WRuAl2 (space group P4/mmm) was studied in HISS, where its theoretical band gap equals 0.00 eV.

Within MVS, TiVO4 (space group Pnc2) is found to have a theoretical band gap of 0.00 eV.